Calculated properties

Calculations on a pair made of a substitutional chlorine impurity at the carbon site and a fluorine interstitial defect in 4H-SiC (hexagonal C site, spin moment 1 μB in charge state +1 and 0 μB in charge state 0) with r²SCAN (remark: depends on the cell's size) yield a mass-weighted displacement ΔQ between the charge states (+1/0) of 0.85 amu^½ Å and a largest displacement of an atom between the charge states (+1/0) of 0.12 Å. Calculations on a pair made of a substitutional carbon impurity at the oxygen site and an oxygen vacancy in α-quartz SiO2 (total magnetic moment 1 μB for q = +3 and 0 μB for q = +2, metastable configuration at q = +2) with HISS (remark: one charge is never the lowest (negative U); a lower electronic state was found; the pair isn't bound at some charges; an unsure charge correction) yield a mass-weighted displacement ΔQ between the charge states (+3/+2) of 11.08 amu^½ Å and a largest displacement of an atom between the charge states (+3/+2) of 1.03 Å. Calculations on a silver interstitial defect in corundum (Al2O3) (spin-polarized, total moment 2 μB at charge state +3 and 1 μB at charge state +2) with HSE (remark: the same atoms are lower as another defect) yield a mass-weighted displacement ΔQ between the charge states (+3/+2) of 1.33 amu^½ Å and a largest displacement of an atom between the charge states (+3/+2) of 0.14 Å. Calculations on Ir on Zr's site in monoclinic ZrO2 in P21/c (net spin 2 μB at charge +1 and 1 μB at charge 0) with HSE (remark: the spin is unsure) yield a mass-weighted displacement ΔQ between the charge states (+1/0) of 1.64 amu^½ Å and a largest displacement of an atom between the charge states (+1/0) of 0.11 Å. With DD-r2SCAN, we obtain for a pair made of substitutional boron and substitutional sulfur in Si (spin-polarized, total moment 0 μB at charge state +1 and 1 μB at charge state 0) a mass-weighted displacement ΔQ between the charge states (+1/0) of 0.66 amu^½ Å and a largest displacement of an atom between the charge states (+1/0) of 0.05 Å.